First-principles data

We ran rev-vdW-DF2 on CoCp(CO)2 adsorbed on Co/Si-terminated CoSi(100) precovered with 5.1 I per nm² (periodic surface cell of 1.56 square nanometres) and found that its net Bader charge on the adsorbate is -0.08 e, its work function change on adsorption is -0.52 eV and its highest harmonic wavenumber of the adsorbate is 3150 cm-1.
When H2O adsorbate on Ir(111) predosed with 1.9 hfac per square nanometre (1.61 nm² cell, hfac: hexafluoroacetylacetonate) is calculated with rev-vdW-DF2 (remark: the layer rearranges into a higher form than its reference, and a lower one may exist), the net Bader charge on the adsorbate is 0.16 e, the work function change on adsorption is -0.08 eV and the highest harmonic wavenumber of the adsorbate is 3447 cm-1.
When hexafluorobutadiene adsorbed on fluorinated bixbyite In2O3(111), with 3.4 bridging F per nm² (adsorbed as the whole molecule, 0.56 per square nanometre) is calculated with r²SCAN+rVV10 (remark: electrons probably enter the slab's conduction band, so it's sensitive to the cell and method; a lower structure may have been missed; a bond of the surface opens), the net Bader charge on the adsorbate is 1.03 e and the vacuum level shift on adsorption is -0.47 eV.
When Hf(CH3O)(MeCp)2(CH2) adsorbed on Hf/N-terminated HfN(100) is calculated with rev-vdW-DF2, the net Bader charge on the adsorbate is -0.82 e, the work function change on adsorption (one adsorbate per 1.54 nm²) is -0.45 eV and the highest harmonic wavenumber of the adsorbate is 3173 cm-1.
When the Al(CH3CH(CH2)CH3)3Br adsorbate on the Al-terminated ZrAl3(110) surface (D0₂₃ structure) is calculated with rev-vdW-DF2, the net Bader charge on the adsorbate is -0.95 e, the work function change on adsorption (one adsorbate per 2.45 nm²) is 0.12 eV and the highest harmonic wavenumber of the adsorbate is 3015 cm-1.
When CHCN adsorbed on Al/Cu-terminated η2-CuAl(001) (axes b < c < a) is calculated with rev-vdW-DF2, the net Bader charge on the adsorbate is -1.60 e, the work function change on adsorption (one adsorbate per 1.23 nm²) is 0.12 eV and the highest harmonic wavenumber of the adsorbate is 3049 cm-1.
We ran rev-vdW-DF2 on adsorbed CH3N(CH)CH on Al/Ru-terminated RuAl(110) and found that its net Bader charge on the adsorbate is -0.45 e, its work function change on adsorption (one adsorbate per 1.01 nm²) is -1.13 eV and its highest harmonic wavenumber of the adsorbate is 3058 cm-1.
When SiH3SiHSiH3 adsorbed on Si-terminated CoSi2(111) precovered with 1.8 PF3 per nm² (1.12 nm² cell) is calculated with rev-vdW-DF2 (remark: an adsorbed state may be short-lived), the net Bader charge on the adsorbate is 0.06 e, the work function change on adsorption is -0.12 eV and the highest harmonic wavenumber of the adsorbate is 2186 cm-1.
We ran rev-vdW-DF2 on RuCl4 on C2H5-precovered Ru(0001) (4.9 C2H5/nm²) (periodic surface cell of 1.02 square nanometres) (remark: the layer rearranges into a higher form than its reference, and a lower one may exist; the layer has a lower arrangement that the search missed; the search may have missed a lower arrangement of the layer) and found that its net Bader charge on the adsorbate is -1.14 e, its work function change on adsorption is 0.88 eV and its highest harmonic wavenumber of the adsorbate is 344 cm-1.
We ran rev-vdW-DF2 on Rh(CH2CHCHCH2)Cp adsorbed on Rh(211) precovered with 7.3 CO per nm² (periodic surface cell of 1.78 square nanometres) and found that its net Bader charge on the adsorbate is 0.58 e, its work function change on adsorption is -1.00 eV and its highest harmonic wavenumber of the adsorbate is 3169 cm-1.
When adsorbed Si3H8 on NiSi(111) (mixed Ni/Si termination, CO precoverage 8.6 nm⁻²) (periodic surface cell of 1.16 square nanometres) is calculated with rev-vdW-DF2 (remark: the surface itself rearranges), the net Bader charge on the adsorbate is 0.05 e, the work function change on adsorption is -0.16 eV and the highest harmonic wavenumber of the adsorbate is 2174 cm-1.
We ran r²SCAN+rVV10 on CH4 adsorbed on Ge(110), with one H on each top Ge atom (coverage 0.74 per nm², intact) and found that its net Bader charge on the adsorbate is -0.01 e and its vacuum level shift on adsorption is -0.02 eV.
When BCl3/Si(111):F, with each top-layer Si bonded to a single F (adsorbed as the whole molecule, 0.87 per square nanometre) is calculated with r²SCAN+rVV10 (remark: an idealized termination; at best metastable, as a reacted form is lower in r2SCAN+rVV10), the net Bader charge on the adsorbate is 0.02 e and the vacuum level shift on adsorption is -0.01 eV.
When Si2H6 on Si-terminated NiSi2(111) with 5.2 preadsorbed CH2CHCH2 per nm² (periodic surface cell of 1.15 square nanometres) is calculated with rev-vdW-DF2 (remark: the surface itself rearranges; the layer rearranges into a lower form than its reference; the search may have missed a lower arrangement of the layer), the net Bader charge on the adsorbate is 0.00 e, the work function change on adsorption is 0.03 eV and the highest harmonic wavenumber of the adsorbate is 2161 cm-1.
We ran rev-vdW-DF2 on Si2Cl6 adsorbed on Si-terminated PtSi(011) (axes b < a < c) precovered with 3.8 CH3 per nm² (periodic surface cell of 1.58 square nanometres) and found that its net Bader charge on the adsorbate is -0.06 e, its work function change on adsorption is 0.08 eV and its highest harmonic wavenumber of the adsorbate is 593 cm-1.
When SiMe2(NMe2)2 adsorbed on bare hexagonal La2O3(0001) (adsorbed as the whole molecule, 0.83 per square nanometre) is calculated with r²SCAN+rVV10, the net Bader charge on the adsorbate is 0.06 e and the vacuum level shift on adsorption is 0.14 eV.
We ran rev-vdW-DF2 on Si2H6 adsorbed on Ru/Si-terminated CsCl-type RuSi(110) precovered with 7.2 Cl per nm² (periodic surface cell of 0.97 square nanometres) (remark: the surface itself rearranges; the layer rearranges into a higher form than its reference, and a lower one may exist) and found that its net Bader charge on the adsorbate is 0.33 e, its work function change on adsorption is -0.40 eV and its highest harmonic wavenumber of the adsorbate is 2162 cm-1.
When cyclo[C(CHC)CHCHCHCH]/Ni2Al3(10-11) adsorption system (Al-terminated surface) is calculated with rev-vdW-DF2, the net Bader charge on the adsorbate is -3.32 e, the work function change on adsorption (one adsorbate per 1.21 nm²) is -0.08 eV and the highest harmonic wavenumber of the adsorbate is 3107 cm-1.
When Mo(CO)6 adsorbed on GaN(0001), with OH on three in four of the top Ga atoms and H2O on the rest (coverage 0.95 per nm², intact) is calculated with r²SCAN+rVV10 (remark: the slab has an unscreened polarization field; the surface is metastable, as it has a lower form), the net Bader charge on the adsorbate is -0.01 e and the vacuum level shift on adsorption is -0.05 eV.
When Hf(NMe2)4 adsorbed on β-Si3N4(0001) with 6.0 Si-H and 6.0 NH per nm² (adsorbed as the whole molecule, 0.67 per square nanometre) is calculated with r²SCAN+rVV10, the net Bader charge on the adsorbate is 0.02 e and the vacuum level shift on adsorption is 0.02 eV.
We ran rev-vdW-DF2 on SiH2Cl2 adsorbed on Si-terminated C54-TiSi2(111) precovered with 3.9 (Cp) per nm² (periodic surface cell of 1.82 square nanometres) (remark: the layer has a lower arrangement that the search missed) and found that its net Bader charge on the adsorbate is 0.00 e, its work function change on adsorption is -0.02 eV and its highest harmonic wavenumber of the adsorbate is 2224 cm-1.
We ran r²SCAN+rVV10 on CH4 adsorbed on chlorinated α-Al2O3(0001) bearing 5.1 terminal Cl and 5.1 bridging OH per nm² (adsorbed as the whole molecule, 0.73 per square nanometre) and found that its net Bader charge on the adsorbate is 0.00 e and its vacuum level shift on adsorption is -0.01 eV.
We ran r²SCAN+rVV10 on CHF3 adsorbed at the a-HfO2 surface with an F density of 6.7 per nm² (adsorbed as the whole molecule, 0.84 per square nanometre) (remark: one small patch, and a learned potential made the glass; the surface is metastable, as it has a lower form) and found that its net Bader charge on the adsorbate is -0.02 e and its vacuum level shift on adsorption is -0.02 eV.
We ran r²SCAN+rVV10 on CO2 on an initially clean (110) surface of GaAs (adsorbed as the whole molecule, 0.74 per square nanometre) and found that its net Bader charge on the adsorbate is -0.05 e and its vacuum level shift on adsorption is -0.10 eV.